monoclinic Ag3Au2Pd2 (#12) by optB88-vdW => calculated E_gap 0.00 eV
monoclinic Sn2NbTaZrHf (#5) by optB86b-vdW => calculated E_gap 0.00 eV